| Compound | Space group | observed | Functional | Remark | Formation enthalpy [eV atom⁻¹] |
|---|---|---|---|---|---|
| CdHgSe2 | P-4m2 | - | PBEsol | - | -0.40 |
| CdKSb | P4/nmm | - | WC | - | -0.39 |
| Mg2PdPt | C2/m | - | PBEsol | doubtful: it includes the strain energy of another functional's geometry | -0.51 |
| B2NP | P-3m1 | - | LDA | doubtful: it includes the strain energy of another functional's geometry | 0.97 |
| Sn2CS | P6_3/mmc | - | LAK | doubtful: it includes the strain energy of another functional's geometry | 0.64 |
| Ni2P | Pnma | Ni2P (P-62m): formation enthalpy = -0.636 eV/atom (298 K) | PET-OMat-S (machine-learned potential) | - | -0.50 |
| TaSiCSn | Pmm2 | - | PBE | - | 0.54 |
| HfCs2PAs | Immm | - | PBE | - | -0.23 |